Q: What does r2SCAN give for lanthanum iron selenide (LaFeSe3) (space group Pnma) (magnetic moments reversed on every other (001) plane)?
A: The V/N is 24 A^3/atom.